In2Sb2S3Te3 (space group P2/m, No. 10), [100]–[010] shear strain: +2.4% by DFT-LDA → density of states within about 0.2 eV of the Fermi energy 0.239 states/eV per atom
Al5PAs4 (space group R-3m, No. 166), ε_[0001] = +2.4%, uniaxial by DFT (PBEsol) → density of states within about 0.2 eV of the Fermi energy 0.349 states/eV per atom, energy difference ΔE with respect to the unstrained lattice 2.447 meV/atom, longitudinal stress in uniaxial tension (+) or compression (−) 1.989 GPa